First-principles data

[HSE06+rVV10 on r²SCAN+rVV10 geometries] single Fe atom on free-standing monolayer 1H-MoSe2 with a V_MoSe6 vacancy complex (one Mo and its six Se neighbours missing) (remark: not checked against measurements; the empty opening is metastable; a trap on the path costs more to leave; assumes that the spin changes freely; leaving the opening costs more): energy barrier for passing through the monolayer from the landing site = 0.04 eV
[HSE06-D3(BJ) on r²SCAN+rVV10 geometries] one F atom on free-standing graphene with a divacancy whose 4 rim atoms each carry one H (remark: r2SCAN+rVV10 missed the one such barrier measured; the highest hop lies on one face, not in the crossing; partly strain, at r2SCAN+rVV10's lattice constant): energy barrier for passing through the sheet from the landing site = 2.19 eV, saddle-point energy for passage through the sheet relative to the isolated atom = -0.19 eV, saddle-point energy for passage through the sheet, referenced to ½ F2 = 0.57 eV, penetration TS energy referenced to an adatom on the defect-free sheet = 1.05 eV